trigonal MnNi₄Co₅ in #156, under uniaxial strain of -1.5% in the [11̄00] direction by DFT (PBEsol) => electronic density of states near the Fermi level (within about 0.2 eV) 1.236 states/eV per atom, spin polarisation near the Fermi level -44.66 %, largest atomic spin magnetic moment 1.701 Bohr magnetons, strain energy per atom 2.231 meV per atom, uniaxial stress (tension positive) -4.802 GPa
YScGe in I4/mmm by DFT (PBEsol) => electronic density of states near the Fermi level (within about 0.2 eV) 1.271 states/eV per atom
hexagonal Cu₂SeTe in #187, under uniaxial strain of -1.6% in the [0001] direction by DFT (r2SCAN) => electronic density of states near the Fermi level (within about 0.2 eV) 0.569 states/eV per atom, average electron speed at the Fermi level 6.453 10⁵ m/s, strain energy per atom 0.553 meV per atom, uniaxial stress (tension positive) -0.736 GPa
NiAl in P63/mmc by DFT (PBE) => electronic density of states near the Fermi level (within about 0.2 eV) 0.337 states/eV per atom